DFT results

When Ga3SbSe2Te4 (space group Pm) is calculated with rev-vdW-DF2, the harmonic average of the effective mass of holes over crystal directions is 0.370 m0 and the median optical transition energy is 2.164 eV.
We ran r2SCAN on LaLuSe3 (space group Pnma) and found that its harmonic average of the effective mass of holes over crystal directions is 0.423 m0.
We ran r2SCAN+D3(BJ) on MgSn3O4 (space group I4mm) and found that its harmonic average of the effective mass of holes over crystal directions is 1.571 m0.
When C8O4Se2 (space group Pnnm) is calculated with PBEsol, the harmonic average of the effective mass of holes over crystal directions is 0.980 m0.
We ran HLE16 on ScAl2GaN4 (space group Cmmm) and found that its harmonic average of the effective mass of holes over crystal directions is 0.657 m0.
When ordered Hf0.75Zr0.25O2 (space group P-4m2) (biaxially strained by -1% in the (001) plane) is calculated with PBEsol (remark: doubtful), the harmonic average of the effective mass of holes over crystal directions is 1.193 m0.
When Pb3MgSe4 (space group R-3m) is calculated with r2SCAN, the harmonic average of the effective mass of holes over crystal directions is 0.176 m0.
We ran r2SCAN+D3(BJ) on CaTiCl5 (space group C2/c) (remark: doubtful) and found that its harmonic average of the effective mass of holes over crystal directions is 4.721 m0.
When C8H10N14O4 (space group P-1) (-1% biaxial strain in the (001) plane) is calculated with rVV10, the harmonic average of the effective mass of holes over crystal directions is 1.896 m0, the strain energy is 0.223 meV per atom and the average in-plane normal stress (+ tensile, − compressive) is -0.390 GPa.
When Ba2CaSb2 (space group P-3m1) is calculated with r2SCAN, the harmonic average of the effective mass of holes over crystal directions is 0.338 m0, the polycrystalline shear modulus in the Voigt-Reuss-Hill approximation is 8.72 GPa, the isotropic Young's modulus in the Voigt–Reuss–Hill (VRH) scheme is 23.77 GPa, the elastic stiffness constant C11 is 41.89 GPa and the elastic stiffness constant C12 is 29.28 GPa.
We ran r2SCAN on LaTlSeTe (space group P-6m2) and found that its harmonic average of the effective mass of holes over crystal directions is 0.362 m0, its polycrystalline shear modulus in the Voigt-Reuss-Hill approximation is 16.28 GPa, its isotropic Young's modulus in the Voigt–Reuss–Hill (VRH) scheme is 42.41 GPa, its elastic stiffness constant C11 is 59.67 GPa and its elastic stiffness constant C12 is 26.25 GPa.
When ordered Ga0.4Sc0.6N (space group C2/m) (under biaxial strain of +3% in the (010) plane, other dimensions fixed) is calculated with PBEsol, the harmonic average of the effective mass of holes over crystal directions is 0.445 m0 and the average in-plane normal stress (+ tensile, − compressive) is 12.73 GPa.